Simulation summary

Within r2SCAN meta-GGA, an O atom (bonded to 1 In, 1 Ga and 2 Zn; 2.84 Å from the defect) at an O vacancy holding two H (charge 0; as two H on metals; the missing O was bonded to 1 In, 1 Ga and 2 Zn; nearest metals Ga at 1.9 Å, Zn at 2.1 Å, Zn at 3.1 Å, In at 3.3 Å and In at 3.4 Å) in a-InGaZnO4 model prepared by cooling at 270 K/ps (remark: not checked against measurements; a learned potential made the glass; includes a lasting rearrangement of the glass; with the core hole its sign may differ) is found to have an O 1s XPS binding energy shift (initial-state approximation) referenced to the mean of all O sites in the defect-free film of 0.31 eV and an initial-state contribution to the O 1s binding energy shift, referenced to the same atom with no defect present of -0.05 eV.